DFT results

A neutral As atom on N's site in H-passivated GaN(0001̄) (75% H coverage of the top-layer atoms, lateral cell area 1.05 nm²) was studied in rev-vdW-DF2//r²SCAN+rVV10 (remark: r2SCAN+rVV10 missed its lab check), where its segregation energy to a covered site of the outermost atomic layer from the fifth (negative values favor segregation) equals -0.58 eV, its energy change on moving the solute from the fifth atomic layer to a threefold top-layer site (negative if favourable) equals -2.63 eV and its fifth-to-third atomic layer segregation energy ΔE_seg (negative when energetically favored) equals -0.40 eV.